Calculated properties

When an O atom (in a molecule with no bond to the surface; bonded to C; accepting an H bond from O) of intact adsorbed HCOOH on α-cristobalite SiO2(101) with 2.4 OSiMe3 and 2.4 OH per nm² (coverage 0.61 per nm²) is calculated with r2SCAN on r2SCAN+rVV10 geometries (remark: one of several forms of this termination; at best metastable, as a reacted form is lower), the Bader charge of O (ground state) is -1.22 e, the Bader charge of O (with the core hole, counting its charge) is -0.68 e and the adsorbate's gain of Bader electrons with the core hole (which overstates the charge transfer) is 0.11.